Ce3CuSnS7 (P63): calculated and measured properties

### Density
| source | value | notes |
|---|---|---|
| experiment | 5.059 g/cm³ | hexagonal, calculated from X-ray cell |
| DFT-r2SCAN | 4.95 g/cm³ | calculated |